Computed values

| Crystal | System | Functional | Remark | Reaction energy of the ligand's uptake [eV] |
|---|---|---|---|---|
| surface-fluorinated monoclinic HfO₂(1̄11) (F coverage: 18.3 atoms/nm²) | reaction Hf* + F* + Hacac(g) → Hf(acac)* + HF(g) at a top Hf atom (originally bonded to already come out onto the surface, 6.3 Å from its site, and has 6 F), in a rebuilt form of the surface, 1.31 nm² cell | HSE06-D3(BJ)//r2SCAN+rVV10 | not checked against measurements; the surface has many rebuilt forms, and lower ones may exist; the surface is metastable, as it has a lower form | -1.07 |
| amorphous HfF₄ | reaction Hf* + F* + HCOOH(g) → Hf(HCOO)* + HF(g) at a top Hf atom (originally bonded to 6 F), 1.39 nm² cell | RPBE//r2SCAN+rVV10 | not checked against measurements; one site of one small amorphous model | 0.22 |